First-principles data

GaAl3P4 (space group P3m1)
functional: r²SCAN
static dielectric constant: 10.0

SrPbHgO$_2$ICl (space group No. 8)
functional: GGA-PBEsol
static dielectric constant: 14.3

TiGeO$_4$ (space group No. 88)
functional: GGA-PBEsol
static dielectric constant: 31.1

YCuSnSe2S (space group Cc), +1.2% biaxial strain in the (100) plane
functional: r²SCAN
static dielectric constant: 21.1